Calculated properties

The (11-20) face of ordered CdS0.4Se0.6 in R3m (8.5 Å slab) was studied in vdW-DF3-opt2, where its electron affinity equals 4.6 eV.